Calculated properties

TlLu(SO4)2 (P-3m1) by hybrid DFT (HSE06) -> calculated smallest direct gap 6.74 eV
Cs4BiO3I (P3m1) by r2SCANh -> calculated smallest direct gap 4.17 eV, density 4.83 g cm⁻³, decomposition energy ΔE_d (compound minus competing phases) 6 meV per atom